{"compound": "Y5Au4Al", "space_group": "P4/mmm, tetragonal", "system": "(110) surface plane, 5.0 Å slab", "method": "GAM", "computed Eg [eV]": 0.00}
{"compound": "AuAg2S2", "space_group": "I4/mmm, tetragonal", "system": "Se substituting for S, on 1 of 10 sublattice sites", "method": "r²SCAN-L", "remark": "doubtful: it includes the strain energy of another functional's geometry", "ΔE_sub [eV]": 0.13}